Simulation summary

When hexagonal InVP2Br2 (P-6m2, hexagonal) is calculated with PBE+D3(BJ), the mass density is 4.697 g/cm^3, the mean distance to the closest neighbouring atom is 2.604 Å, the cell length a is 3.670 Å, the c-axis lattice parameter is 11.75 Å and the average distance from the Br site to its 3 nearest neighbors is 2.914 Å. When MgAl2HfO6 (P4/mmm) is calculated with DFT-PBEsol, the mass density is 6.206 g/cm^3, the mean distance to the closest neighbouring atom is 1.947 Å, the cell length a is 3.593 Å, the c-axis lattice parameter is 7.313 Å and the average distance from the Mg site to its 12 nearest neighbors is 2.657 Å. When VHf (No. 221) is calculated with DFT-PBE (remark: not the ground state), the mass density is 10.40 g/cm^3, the mean distance to the closest neighbouring atom is 2.876 Å, the cell length a is 3.321 Å and the average distance from the Hf site to its 8 nearest neighbors is 2.876 Å. When zinc-blende Si$_{0.5}$Sn$_{0.5}$ is calculated with DFT-PBE, the mass density is 4.362 g/cm^3, the mean distance to the closest neighbouring atom is 2.628 Å, the cell length a is 6.069 Å and the minimum Sn–neighbor distance d$_{min}$ is 2.628 Å. When ordered Sc$_{0.25}$In$_{0.75}$N (No. 8) is calculated with DFT-PBEsol, the mass density is 6.098 g/cm^3, the mean distance to the closest neighbouring atom is 2.126 Å, the cell length a is 12.80 Å, the unit cell dimension b is 3.532 Å, the c-axis lattice parameter is 6.100 Å and the cell angle beta (conventional cell) is 118.4 degrees. When HgCs$_4$P$_2$ (No. 166) is calculated with DFT-PBEsol, the mass density is 4.369 g/cm^3, the mean distance to the closest neighbouring atom is 3.051 Å, the cell length a is 6.113 Å, the c-axis lattice parameter is 27.98 Å and the avg. 1NN shell distance (Cs site) is 3.905 Å. When Rb2NaInF6 (Fm-3m) is calculated with DFT-r2SCAN, the mass density is 4.339 g/cm^3, the mean distance to the closest neighbouring atom is 2.294 Å, the cell length a is 8.650 Å and the average distance from the Na site to its 6 nearest neighbors is 2.243 Å. Experimentally, Rb2NaInF6 (Fm-3m) has a = 8.674 Å (cubic elpasolite). When TiZr2S6 (Immm) is calculated with DFT-PBE, the mass density is 3.989 g/cm^3, the mean distance to the closest neighbouring atom is 2.593 Å, the cell length a is 4.614 Å, the unit cell dimension b is 6.214 Å, the c-axis lattice parameter is 12.28 Å and the average distance from the S site to its 10 nearest neighbors is 2.929 Å. When Ga$_3$Mn$_5$ (No. 193) is calculated with DFT-PBE, the mass density is 7.196 g/cm^3, the mean distance to the closest neighbouring atom is 2.493 Å, the cell length a is 7.183 Å, the c-axis lattice parameter is 4.998 Å and the average distance from the Ga site to its 11 nearest neighbors is 2.641 Å. We ran DFT-PBEsol on ordered PbGe$_{0.75}$Sn$_{0.25}$ (No. 156) and found that its mass density is 7.380 g/cm^3, its mean distance to the closest neighbouring atom is 2.712 Å, its cell length a is 4.476 Å, its c-axis lattice parameter is 15.12 Å and its average distance from the Pb site to its 4 nearest neighbors is 2.870 Å. When fcc Ir (Fm-3m) is calculated with DFT (LDA), the mass density is 22.82 g/cm^3 and the cell length a is 3.825 Å. Experimentally, it has a density of 22.5 g/cm³ (cubic) and a = 3.83 Å (fcc, 298 K). When NiBr$_2$ (No. 164) (external pressure of 3 GPa) is calculated with rVV10, the mass density is 5.506 g/cm^3, the mean distance to the closest neighbouring atom is 2.540 Å and the average distance from the Ni site to its 4 nearest neighbors is 2.540 Å. When NiBr2 (hexagonal) at ambient pressure is measured, the density is 5.098 g/cm³. We ran DFT-PBEsol on GaRhLi$_2$ (No. 216) ((001) biaxial strain, ε = -1.5%) and found that its mass density is 6.050 g/cm^3, its mean distance to the closest neighbouring atom is 2.553 Å, its shortest bond length from Li to its first coordination sphere is 2.553 Å, its maximum first-shell bond length around lithium is 2.553 Å and its strain along the (001) plane normal is 2.013 %. We ran DFT-PBEsol on In2GaScP4 (P3m1) and found that its mass density is 4.030 g/cm^3, its mean distance to the closest neighbouring atom is 2.474 Å, its cell length a is 4.066 Å, its c-axis lattice parameter is 13.47 Å and its average distance from the P site to its 4 nearest neighbors is 2.503 Å. We ran DFT-r2SCAN on hexagonal WO$_3$ (No. 191) (external pressure of 8 GPa) and found that its mass density is 6.643 g/cm^3, its mean distance to the closest neighbouring atom is 1.886 Å and its minimum W–neighbor distance d$_{min}$ is 1.884 Å. Measurements on WO3 (monoclinic, P21/c) at ambient pressure find a density of 7.2 g/cm³. We ran PBE+D3(BJ) on Na$_2$Tl$_2$OBr$_2$ (No. 139) and found that its mass density is 5.186 g/cm^3, its mean distance to the closest neighbouring atom is 2.504 Å, its cell length a is 5.256 Å, its c-axis lattice parameter is 14.62 Å and its average distance from the Tl site to its 2 nearest neighbors is 2.628 Å. We ran DFT-PBEsol on beta-quartz GeO2 (P6222) and found that its mass density is 3.526 g/cm^3, its mean distance to the closest neighbouring atom is 1.736 Å, its cell length a is 5.381 Å, its c-axis lattice parameter is 5.897 Å and its average distance from the Ge site to its 4 nearest neighbors is 1.736 Å. In the lab, GeO2 (phase not stated) shows a density of 4.28 g/cm³. When Sn$_2$In$_4$Au$_3$ (No. 164) (67% unlike-species pairs, P$\bar{3}$m1 ordering) is calculated with DFT-r2SCAN, the mass density is 9.797 g/cm^3, the mean distance to the closest neighbouring atom is 2.860 Å, the cell length a is 4.660 Å and the c-axis lattice parameter is 11.60 Å. We ran DFT-PBE on ordered SnS$_{0.5}$Se$_{0.5}$ (No. 123) and found that its mass density is 5.465 g/cm^3, its mean distance to the closest neighbouring atom is 2.980 Å, its cell length a is 4.214 Å, its c-axis lattice parameter is 5.962 Å and its average distance from the Sn site to its 6 nearest neighbors is 2.980 Å. We ran rev-vdW-DF2 on FeSe (No. 186) and found that its mass density is 6.923 g/cm^3, its mean distance to the closest neighbouring atom is 2.290 Å, its cell length a is 3.142 Å, its c-axis lattice parameter is 7.564 Å and its minimum Fe–neighbor distance d$_{min}$ is 2.290 Å. In the lab, FeSe (P4/nmm) shows a density of 6.7 g/cm³ (300 K). When ZnCd3Te4 (P-43m) (-2.4% uniaxial strain along [110]) is calculated with DFT (LDA), the mass density is 6.065 g/cm^3, the mean distance to the closest neighbouring atom is 2.670 Å, the shortest bond length from Zn to its first coordination sphere is 2.608 Å, the maximum first-shell bond length around zinc is 2.620 Å and the ⟨ε$_⊥$⟩ is 0.793 %. We ran DFT-PBEsol on HgAu$_2$GeS$_4$ (No. 121) and found that its mass density is 7.414 g/cm^3, its mean distance to the closest neighbouring atom is 2.356 Å, its cell length a is 5.666 Å, its c-axis lattice parameter is 11.10 Å and its average distance from the Hg site to its 4 nearest neighbors is 2.582 Å. When ZnNi$_3$Cr$_2$ (No. 123) is calculated with DFT-PBEsol, the mass density is 8.750 g/cm^3, the mean distance to the closest neighbouring atom is 2.461 Å, the cell length a is 2.464 Å, the c-axis lattice parameter is 21.60 Å and the average distance from the Cr site to its 12 nearest neighbors is 2.484 Å. When HfSiO4 (Pmn21) is calculated with DFT-PBEsol, the mass density is 7.439 g/cm^3, the mean distance to the closest neighbouring atom is 1.860 Å, the cell length a is 2.977 Å, the unit cell dimension b is 9.116 Å, the c-axis lattice parameter is 4.452 Å and the average distance from the Hf site to its 6 nearest neighbors is 2.046 Å. As measured, HfSiO4 (hafnon, zircon type, I41/amd) has a density of 7 g/cm³.